First-principles data

Crystal & Symmetry & System & Method & Electron affinity (EA) [eV] \\
\hline
SrLaO2(O2) & Cm & (110) surface, ending in O over O and La, from the bulk band edges & DFT-r2SCAN & 5.58 \\
SrSiTeO$_{6}$ (11$\bar{2}$2) surface & No. 149 & O termination above O, from the bulk band edges & DFT-HSE06 & 2.97 \\
Ca1 Ni1 O7 P2 (100) & P$\bar{1}$, No. 2 & top layer O, then O, from the bulk band edges & DFT-HSE06 & 3.49 \\
Ir1 La2 O6 Zn1 (010) & P2$_1$/c, No. 14 & top layer 2 O, then La, from the bulk band edges & DFT-r2SCAN & 4.58 \\
Mg$_{2}$CdS$_{3}$ (010) surface & No. 43 & MgCdS$_{2}$ termination above S, from the bulk band edges & DFT-r2SCAN & 3.63 \\
TiCl$_{3}$ (001) surface & No. 15 & 3 Cl termination above 2 Ti, pattern: 1 of 2 that end so, from the bulk band edges & r2SCAN+U+rVV10 & 4.94 \\
Y2Bi2O7 & P21 & (10-1) surface, ending in O over Bi, from the bulk band edges & DFT-HSE06 & 3.35 \\
HgBeS$_{2}$ (110) surface & No. 33 & Hg termination above S, from the bulk band edges & DFT-r2SCAN & 4.28 \\